Calculated properties

According to DFT-r2SCAN, HfZrN2 in R-3m has an average partial charge on hafnium by Bader partitioning of 2.12 e, an average partial charge on zirconium by Bader partitioning of 1.88 e and an average partial charge on nitrogen by Bader partitioning of -2.00 e.
According to DFT-r2SCAN, TiTaAl in Pnma has an elastic tensor component C44 of 90.5 GPa, an elastic tensor component C55 of 48.1 GPa and an elastic tensor component C66 of 83.7 GPa.
At the DFT-r2SCAN level, Ta2Bi4O11 in No. 2 shows an elastic tensor component C45 of -1.1 GPa, an elastic tensor component C46 of -6.9 GPa and an elastic tensor component C56 of 1.1 GPa.
At the DFT-r2SCAN level, Sr(N3)2 (strontium azide) in No. 70 shows an E(VB) − E(VB−1) of 0.00 eV.